DFT results

HSE06 hybrid DFT run on In0.756Al0.244Sb (space group F-43m), random solid solution finished: theoretical band gap = 0.81 eV
HSE06 hybrid DFT run on ZrTe1.5Se1.5 (space group P21/m), random alloy finished: theoretical band gap = 0.26 eV
HSE06 hybrid DFT run on Ba0.25Ca0.75WO4 (space group I41/a), random solid solution finished: theoretical band gap = 5.84 eV
HSE06 hybrid DFT run on NbV0.5P0.5O5 (space group Pnma), random alloy finished: theoretical band gap = 3.64 eV